First-principles data

[harmonic transition-state theory on optB88-vdW//rev-vdW-DF2] decomposition of surface-bound SiH2F2 to surface-bound SiH2F and fluorine adatom on Mo(110) (remark: the same calculation in rev-vdW-DF2 missed its lab check on barriers; it probably has a faster way to split): base-10 logarithm of the forward reaction rate constant in s⁻¹ at 200 °C = 7.5, base-10 logarithm of the forward reaction rate constant in s⁻¹ at 300 °C = 8.4, base-10 logarithm of the forward reaction rate constant in s⁻¹ at 400 °C = 9.1, log10 of the reverse rate coefficient in s⁻¹ per surface site at 300 °C, for unit coverages of the reacting species = 7.5, log10 of the reactive sticking coefficient at 300 °C = 0.0